Calculated properties

hexagonal NiMgHo in #189 | GGA-PBEsol | mass density: 7.21 g cm⁻³ | ΔE vs. competing phases: 45 meV per atom | D(EF): 0.84 per eV per atom
PbHf2C MAX phase | r²SCAN | atomic volume: 17.9 A^3/atom
cubic Ga5Gd3O12 in #230 | an estimate of Ce³⁺'s light (r2SCAN+U ΔSCF and a learned potential's force constants) | predicted Stokes shift ΔS of the Ce³⁺ activator: 0.37 eV | est. emission FWHM per band (Ce³⁺ doublet, 300 K): 264 meV
cubic ScBaO3 in #221 | r2SCAN+rVV10 | formation energy per atom: -3.12 eV/atom
triclinic Al8In3TlP12 in #1 | r²SCAN | mass density: 3.55 g cm⁻³ | ΔE vs. competing phases: 22 meV per atom | atomisation energy per atom: 3.86 eV/atom
monoclinic Ag2SiS3 in #14 | r²SCAN | ε∞ (r2SCAN): 5.96
hexagonal AlIrZr in #189, (20-21)-oriented surface | r²SCAN | surface energy per unit area: 1.96 J m-2
orthorhombic Mn2O3 in #73 | r²SCAN | mass density: 5.05 g cm⁻³ | atomisation energy per atom: 5.07 eV/atom [experiment: Mn2O3 (Ia-3): cohesive energy = 2267.9 kJ/mol, or 4.701 eV per atom (298.15 K, atomisation enthalpy at 298 K); Mn2O3 (bixbyite, Ia-3): density = 5.02 g/cm³ (mineral, cubic form stabilised by trace Fe)]
monoclinic In2LiAsTe2 in #9, spin-restricted | r²SCAN | atomic volume: 31.6 A^3/atom
rhombohedral Ca3B2O6 in #167 | r²SCAN | K0: 97 GPa
rhombohedral Ba2SrP2O8 in #166 | r²SCAN | total magnetic moment per atom: 0.00 μ_B/atom
ZrWSi in Pnma | r²SCAN | formation energy per atom: -0.68 eV/atom
ordered inverse spinel SnZn2O4 in #91 | HSE | calculated smallest direct gap: 3.29 eV
orthorhombic GaPtY in #62 | r²SCAN | total magnetic moment per atom: 0.00 μ_B/atom
half-Heusler SnNiHf in #216 | derived from r2SCAN, and from the RPA on the lowest face (on RPBE's orbitals, with r2SCAN's relaxation) | RPA-based ideal brittle fracture toughness KG: 0.965 MPa √m
Co2Al in P-3m1 | r²SCAN | mass density: 7.00 g cm⁻³ | ΔE vs. competing phases: 36 meV per atom | atomisation energy per atom: 4.67 eV/atom | D(EF): 0.43 per eV per atom
tetragonal MoTiZr in #107 | r²SCAN (remark: the magnetic order is undecided) | largest site-resolved magnetic moment: 0.34 μ_B | magnetic polarization J: 0.14 T | unsigned degree of spin polarisation at EF: 14 % | energy change from FM to the most stable non-FM ordering: 4 meV per magnetic atom
Ti4GaN2 in Cmcm | r²SCAN | K0: 195 GPa
tetragonal Mo3Gd2O12 in #113 | r²SCAN | lowest optical phonon frequency at Γ: 36 cm^-1
orthorhombic Sb2O5S in #39 | HSE | calculated VBM–CBM gap: 3.83 eV
trigonal Mo3W2Ta4 in #164, (11-20)-oriented surface | r²SCAN | work function φ: 4.71 eV
orthorhombic Al5Cu3Y2 in #72 | r²SCAN | atomic volume: 17.5 A^3/atom
orthorhombic TlNa3Rb in #65 | r2SCAN+rVV10 | mass density: 2.87 g cm⁻³ | ΔE vs. competing phases: 32 meV per atom | atomisation energy per atom: 1.36 eV/atom | D(EF): 0.46 per eV per atom
tetragonal CaO2 in #139 | r²SCAN | mass density: 3.33 g cm⁻³ | ΔE vs. competing phases: 80 meV per atom | atomisation energy per atom: 4.67 eV/atom [experiment: density = 3.23 g/cm³]